{"formula": "unsupported (001) nanosheet comprising 6 cationic layers of orthorhombic Pca21-HfO2", "case": "polar axis c, 1×2 cell, with 2 × (OH⁻ added on the positive face and H⁺ added on the negative face), doped with 1 Ta for Hf and 1 N for O per 52 Å² cell, dopants in the outermost cation layer at the polarization's positive face", "xc": "r²SCAN+rVV10", "remark": "not checked against measurements; includes a lasting rearrangement of the host", "shortest tantalum–nitrogen distance [angstrom]": 2.23, "mean per-bond change in bond vector at large distances from the dopants [angstrom]": 0.02}